Computed values

crystal  system  functional  remark  shift of the valence band edge on doping (aligned at the host's cores) [eV]  spectral weight kept by the valence band edge [%]  share of the valence band edge on As [%]
R3m-phase InGaZnO$_4$ doped on the Ga site at As/(As + Ga) = 11.1 at.% (1.4×10²¹ As atoms/cm³)  crystalline, Ga and Zn in distinct layers, ordered neutral dopants, lattice constants fixed at pristine r2SCAN values, dopant site symmetry m, SOC neglected  LAK on r2SCAN geometries  not checked against measurements; another form is close in energy, and other methods may prefer it  -0.010  99  0.1